Computed values

Al2Si7As2 [R3m] by derived from Boltzmann transport at a constant relaxation time (r2SCAN's bands fitted to HSE06's, with spin-orbit coupling), and from Boltzmann transport with scattering in proportion to the density of states (r2SCAN's bands fitted to HSE06's, with spin-orbit coupling) -> zero-doping Seebeck coefficient α at room temperature on which the constant-τ and τ⁻¹ ∝ DOS models agree -182 μV/K
La2GeS [I41/amd], temperature: 300, bands: hse06 by derived from Boltzmann transport at a constant relaxation time (r2SCAN's bands fitted to HSE06's, with spin-orbit coupling), and from Boltzmann transport with scattering in proportion to the density of states (r2SCAN's bands fitted to HSE06's, with spin-orbit coupling) -> zero-doping Seebeck coefficient α at room temperature on which the constant-τ and τ⁻¹ ∝ DOS models agree -4 μV/K
Ag3SbTe4 [I-42m], temperature: 300, bands: hse06 by derived from Boltzmann transport at a constant relaxation time (r2SCAN's bands fitted to HSE06's, with spin-orbit coupling), and from Boltzmann transport with scattering in proportion to the density of states (r2SCAN's bands fitted to HSE06's, with spin-orbit coupling) -> zero-doping Seebeck coefficient α at room temperature on which the constant-τ and τ⁻¹ ∝ DOS models agree -32 μV/K
Ca2La3GeAs2N [Cmcm], temperature: 300, bands: hse06 by derived from Boltzmann transport at a constant relaxation time (r2SCAN's bands fitted to HSE06's, with spin-orbit coupling), and from Boltzmann transport with scattering in proportion to the density of states (r2SCAN's bands fitted to HSE06's, with spin-orbit coupling) -> zero-doping Seebeck coefficient α at room temperature on which the constant-τ and τ⁻¹ ∝ DOS models agree 0.0 μV/K
wurtzite HgTe [P63mc] by derived from Boltzmann transport at a constant relaxation time (r2SCAN's bands fitted to HSE06's, with spin-orbit coupling), and from Boltzmann transport with scattering in proportion to the density of states (r2SCAN's bands fitted to HSE06's, with spin-orbit coupling) -> zero-doping Seebeck coefficient α at room temperature on which the constant-τ and τ⁻¹ ∝ DOS models agree -74 μV/K
BaSnSb2 [I-42d], temperature: 300, bands: hse06 by derived from Boltzmann transport at a constant relaxation time (r2SCAN's bands fitted to HSE06's, with spin-orbit coupling), and from Boltzmann transport with scattering in proportion to the density of states (r2SCAN's bands fitted to HSE06's, with spin-orbit coupling) -> zero-doping Seebeck coefficient α at room temperature on which the constant-τ and τ⁻¹ ∝ DOS models agree 0.0 μV/K
AgCdAuGeTe4 [I-4], temperature: 300, bands: hse06 by derived from Boltzmann transport at a constant relaxation time (r2SCAN's bands fitted to HSE06's, with spin-orbit coupling), and from Boltzmann transport with scattering in proportion to the density of states (r2SCAN's bands fitted to HSE06's, with spin-orbit coupling) -> zero-doping Seebeck coefficient α at room temperature on which the constant-τ and τ⁻¹ ∝ DOS models agree -64 μV/K
ordered Sn0.75Ge0.25 [Pmc2_1], temperature: 300, bands: hse06 by derived from Boltzmann transport at a constant relaxation time (r2SCAN's bands fitted to HSE06's, with spin-orbit coupling), and from Boltzmann transport with scattering in proportion to the density of states (r2SCAN's bands fitted to HSE06's, with spin-orbit coupling) -> zero-doping Seebeck coefficient α at room temperature on which the constant-τ and τ⁻¹ ∝ DOS models agree -30 μV/K